Computed values

When a surface Ru atom (bonded to H and 9 Ru, and to C of the adsorbate; level with the adsorbate-free surface's top heavy atom; one of 2 alike) beside intact adsorbed NiCp2 on bare Ru(0001) slab (adsorbate coverage of 0.99 per nm²) is calculated with r²SCAN+rVV10 (remark: partly dissociated, with a bond stretched by over 18%), the length of the Ru–H bond is 1.92 angstrom, the d_min(Ru–Ru) is 2.58 angstrom, the longest Ru–Ru bond is 2.76 angstrom and the Ru(surface)-C(adsorbate) bond distance is 2.28 angstrom.